With r²SCAN+rVV10, we obtain for K3Pb2Cl8 (P-1) a mean Bader charge on potassium atoms of 0.86 e, a mean Bader charge on lead atoms of 1.40 e and a mean Bader charge on chlorine atoms of -0.67 e.

With r²SCAN+rVV10, we obtain for orthorhombic Li$_{2}$SbBr$_{6}$ (Pnnm) a mean Bader charge on lithium atoms of 0.91 e, a mean Bader charge on antimony atoms of 1.58 e and a mean Bader charge on bromine atoms of -0.57 e.

With r²SCAN, we obtain for orthorhombic In$_{5}$Sn$_{7}$ (Pmm2) a mean Bader charge on indium atoms of 0.08 e and a mean Bader charge on tin atoms of -0.06 e.

With r²SCAN, we obtain for rhombohedral Cs$_{2}$Na(CO$_{3}$)$_{2}$ (R$\bar{3}$m) a mean Bader charge on cesium atoms of 0.89 e, a mean Bader charge on sodium atoms of 0.92 e, a mean Bader charge on carbon atoms of 2.37 e and a mean Bader charge on oxygen atoms of -1.24 e.

Calculations on hexagonal MgGa$_{4}$Al (P6/mmm) with r²SCAN yield a mean Bader charge on magnesium atoms of 1.58 e, a mean Bader charge on gallium atoms of -0.48 e and a mean Bader charge on aluminum atoms of 0.34 e.

With r²SCAN, we obtain for monoclinic La$_{2}$Ir$_{2}$Ge (C2/c) a mean Bader charge on lanthanum atoms of 1.43 e, a mean Bader charge on iridium atoms of -1.28 e and a mean Bader charge on germanium atoms of -0.30 e.

With r²SCAN, we obtain for monoclinic Ni$_{2}$AlP (P2$_{1}$/c) a mean Bader charge on nickel atoms of -0.69 e, a mean Bader charge on aluminum atoms of 1.80 e and a mean Bader charge on phosphorus atoms of -0.42 e.

Calculations on CaMgBi2 (I4/mmm) with r²SCAN+rVV10 yield a mean Bader charge on calcium atoms of 1.41 e, a mean Bader charge on magnesium atoms of 1.49 e and a mean Bader charge on bismuth atoms of -1.45 e.

With r²SCAN, we obtain for orthorhombic Sr$_{3}$Zn$_{2}$In$_{9}$ (Immm) a mean Bader charge on strontium atoms of 1.34 e, a mean Bader charge on zinc atoms of -0.25 e and a mean Bader charge on indium atoms of -0.39 e.

With r²SCAN+rVV10, we obtain for cubic Fr$_{2}$TlYBr$_{6}$ (Fm$\bar{3}$m) a mean Bader charge on francium atoms of 0.89 e, a mean Bader charge on thallium atoms of 0.68 e, a mean Bader charge on yttrium atoms of 2.07 e and a mean Bader charge on bromine atoms of -0.76 e.

With r²SCAN, we obtain for hexagonal Hf$_{6}$CrIn$_{2}$ (P$\bar{6}$2m) a mean Bader charge on hafnium atoms of 0.79 e, a mean Bader charge on chromium atoms of -1.73 e and a mean Bader charge on indium atoms of -1.49 e.

With r²SCAN, we obtain for La3CuIn3 (C2/m) a mean Bader charge on lanthanum atoms of 1.34 e, a mean Bader charge on copper atoms of -0.71 e and a mean Bader charge on indium atoms of -1.11 e.

Calculations on monoclinic Bi$_{3}$Te$_{4}$O$_{10}$Cl$_{5}$ (C2/m) with r²SCAN+rVV10 yield a mean Bader charge on bismuth atoms of 2.02 e, a mean Bader charge on tellurium atoms of 2.41 e, a mean Bader charge on chlorine atoms of -0.69 e and a mean Bader charge on oxygen atoms of -1.22 e.

With r²SCAN, we obtain for tetragonal Hf$_{5}$Mn$_{4}$Ir (P4/mmm) a mean Bader charge on hafnium atoms of 1.18 e, a mean Bader charge on manganese atoms of -1.03 e and a mean Bader charge on iridium atoms of -1.81 e.

Calculations on monoclinic Zr$_{2}$NiP (P2$_{1}$/m) with r²SCAN yield a mean Bader charge on zirconium atoms of 1.49 e, a mean Bader charge on nickel atoms of -1.33 e and a mean Bader charge on phosphorus atoms of -1.65 e.

Calculations on C10H8Br2CdN2 (Pban) with r²SCAN+rVV10 yield a mean Bader charge on nitrogen atoms of -1.33 e, a mean Bader charge on hydrogen atoms of 0.10 e, a mean Bader charge on cadmium atoms of 1.15 e, a mean Bader charge on carbon atoms of 0.20 e and a mean Bader charge on bromine atoms of -0.64 e.